## free-standing (101) slab of monoclinic (P21/c) ZrO₂ with 8 cation layers, with 2 H2O taken up on each face per 42 Å² cell
r2SCAN+rVV10 results
remark: not checked against measurements
diagonal component of the surface stress tensor along the 5.23 Å cell edge (tension positive): 1.02 N/m
surface stress in the in-plane direction orthogonal to the 5.23 Å edge of the surface cell (positive values tensile): -0.53 N/m
shear surface stress abs(f_12) (axis 1 along the 5.23 Å lattice vector): 0.01 N/m